First-principles data

r2SCAN meta-GGA run on Y3MgZn4 in R-3m, (0001) surface, ending in half a plane of Zn over Y finished: work function = 3.20 eV